DFT results

Compound, Symmetry, Method, Result
Nb3Ag5, No. 2, r2SCAN meta-GGA, theoretical density 9.67 g/cc; E_hull (compound itself excluded from the hull) 21 meV/atom; cohesive energy (E_coh) 4.18 eV/atom; total DOS at the Fermi energy 0.65 per eV per atom
LaCo2Cu3, No. 191, r2SCAN meta-GGA, theoretical density 8.32 g/cc